amorphous SiO2 slab bearing 4.1 OH per square nanometer of surface, band of the Hf-O stretch of OH bonded to Hf (mixed with the motion of the slab's own bonds; the lower in wavenumber of 2 such; one mode per cell) at the reacting site after the step O-H* + O-Hf(OH)3* → (O)2Hf(OH)2* + H2O (earlier: HfCl4 binds at O-H and loses Cl as HCl, then H2O replaces the grafted group's Cl with OH, releasing HCl (three times)), 1.5 nm² cell by GGA-PBEsol (remark: not checked against measurements; one small patch, and a learned potential made the glass; the product may have lower forms; less sure, as it couples to atoms that were held) -> infrared intensity (per cell, field normal to the surface) 6.8 km/mol
bare iridium (111) substrate, band of the bend of CH bonded to two C and Ir (mixed with the C-C stretch of CH bonded to two C and Ir; skeletal bend at CH bonded to two C and Ir; the 5th highest in wavenumber of 6 such; one mode per cell) at the reacting site after the step Pt(MeCp)Me3 → Pt(MeCp)Me2* + Me*, 1.0 nm² cell by rev-vdW-DF2 (remark: not checked against measurements; other bonds also changed, which the equation doesn't show; the product may have lower forms) -> infrared intensity (per cell, field normal to the surface) 0.6 km/mol
amorphous InGaZnO4 slab bearing 6.9 OH per square nanometer of surface, band of the Al-O stretch of OH bonded to Al and In (one mode per cell) at the reacting site before the step O-H* + O-AlCl2* → (O)2AlCl* + HCl (earlier: AlCl3 monomer binds at O-H and loses Cl as HCl), 1.2 nm² cell by GGA-PBEsol (remark: not checked against measurements; one small patch, and a learned potential made the glass; other bonds also changed, which the equation doesn't show; rough, from few k-points) -> infrared intensity (per cell, summed over both in-plane directions) 130 km/mol
Si(001)-2×1 surface without adsorbates, band of the Ge-H stretch of GeH2 bonded to Ge (the lower in wavenumber of 2 such; one mode per cell) at the reacting site after the step Ge2H6(g) → Ge2H5* + H* (at the two atoms of one dimer (bare Si and bare Ge)), 2.4 nm² cell by r2SCAN+rVV10 (remark: not checked against measurements; the product may have lower forms) -> infrared intensity (per cell, field normal to the surface) 6.1 km/mol